Calculated properties

formula; symmetry; case; theory; result
Hf2Ni4ZnAl; No. 164; Sn atom occupying an Al lattice site (SnAl), 1 in 4; MS1; near-Fermi-level density of states (DOS, window half-width ≈ 0.4 eV) 0.574 states/eV per atom
RbMnVBr6; No. 149; -; LDA; "near-Fermi-level density of states (DOS, window half-width ≈ 0.4 eV) 0.484 states/eV per atom; spin polarisation in the vicinity of the Fermi level 100 %; highest spin moment of any atom 4.511 Bohr magnetons"
WTi3C4; No. 139; -; PBEsol; near-Fermi-level density of states (DOS, window half-width ≈ 0.4 eV) 0.293 states/eV per atom
MnCuGa; No. 194; Au atom occupying a Cu lattice site (AuCu), 1 in 12; PBEsol; "near-Fermi-level density of states (DOS, window half-width ≈ 0.4 eV) 0.579 states/eV per atom; spin polarisation in the vicinity of the Fermi level -31.54 %; total spin moment per cell 34.71 Bohr magnetons; highest spin moment of any atom 2.990 Bohr magnetons"